Crystal & Symmetry & Theory & Enthalpy of formation [eV atom⁻¹] \\
\hline
Ca$_2$SnAsBr$_5$ & P3m1, no. 156 & r²SCAN+rVV10 & -1.64 \\
LaMgNSe & P3m1, no. 156 & r²SCAN & -1.61 \\
Ba2SrO2 & P-3m1 & r²SCAN & -2.15 \\
Al$_3$BC & P6$_3$/mmc, no. 194 & r²SCAN & -0.03 \\
UScC$_2$ & R$\bar{3}$m, no. 166 & GGA-PBEsol & -0.32 \\
La$_2$MoO$_6$ & I4$_1$/acd, no. 142 & r²SCAN & -3.18 \\
CsErCdTe$_3$ & Cmcm, no. 63 & r²SCAN & -1.29 \\
scandium molybdate & Pbcn, no. 60 & r²SCAN & -2.67 \\